[rVV10] CoAgAl2 [P4/mmm], +2% uniaxial strain along [001]: density of states within about 0.2 eV of the Fermi level = 0.316 states/eV per atom, mean Fermi velocity = 6.555 10⁵ m/s, spin polarisation near the Fermi level = 16.13 %, largest spin moment on one atom = 0.541 μB
[PBEsol] GaAlCO [P3m1], [0001] axis strained by +3.6%, remaining dimensions unchanged: density of states within about 0.2 eV of the Fermi level = 0.091 states/eV per atom, energy relative to the unstrained cell = 4.705 meV/atom, uniaxial stress, positive in tension = 3.453 GPa
[rev-vdW-DF2] NbWS4 [Cm], under uniaxial strain of -1.5% in the [010] direction: density of states within about 0.2 eV of the Fermi level = 0.495 states/eV per atom, energy relative to the unstrained cell = 2.822 meV/atom, uniaxial stress, positive in tension = -3.104 GPa
[PBEsol] Ca2Y2CAs2 [P-6m2], applied [0001]–[1-100] shear of +1.5% (remark: doubtful): density of states within about 0.2 eV of the Fermi level = 0.109 states/eV per atom
[PBEsol] MnCo4Ni3 [P-4m2], +2% uniaxial strain along [001], other dimensions held: density of states within about 0.2 eV of the Fermi level = 1.111 states/eV per atom, spin polarisation near the Fermi level = -52.67 %, largest spin moment on one atom = 2.993 μB
[r2SCAN] ZrTiN2 [R-3m], at 20 GPa: density of states within about 0.2 eV of the Fermi level = 0.352 states/eV per atom
[PBE] SrPtZnGa [R3m]: density of states within about 0.2 eV of the Fermi level = 0.476 states/eV per atom, mean Fermi velocity = 5.844 10⁵ m/s
[PBE] Sn4P3 [R-3m], +1.5% uniaxial strain along [11-20], other dimensions held: density of states within about 0.2 eV of the Fermi level = 0.325 states/eV per atom, energy relative to the unstrained cell = 1.663 meV/atom, uniaxial stress, positive in tension = 1.500 GPa
[LDA] CdI2-type platinum(IV) selenide, [1-100] axis strained by +2.4%, remaining dimensions unchanged: density of states within about 0.2 eV of the Fermi level = 0.253 states/eV per atom, energy relative to the unstrained cell = 6.609 meV/atom, uniaxial stress, positive in tension = 4.299 GPa
[PBE] Ge2SSe3, sheet: density of states within about 0.2 eV of the Fermi level = 0.200 states/eV per atom
[r2SCAN] Si3C [P-4m2], +2.4% biaxial strain in the (001) plane: density of states within about 0.2 eV of the Fermi level = 0.055 states/eV per atom, energy relative to the unstrained cell = 12.66 meV/atom, mean in-plane stress, positive in tension = 5.685 GPa
[SCAN] NaLiSn4As4 [P2/m], +1.6% biaxial (001) strain at constant perpendicular cell length: density of states within about 0.2 eV of the Fermi level = 0.306 states/eV per atom
[PBE] Sr2HfSnTe6 [P-3m1], at a pressure of 3 GPa: density of states within about 0.2 eV of the Fermi level = 0.482 states/eV per atom
[r2SCAN] SiSI2 [C2/m]: density of states within about 0.2 eV of the Fermi level = 0.424 states/eV per atom
[rev-vdW-DF2] NbMoSe4 [P-6m2]: density of states within about 0.2 eV of the Fermi level = 0.472 states/eV per atom
[PBE] TaSe2, sheet: density of states within about 0.2 eV of the Fermi level = 0.597 states/eV per atom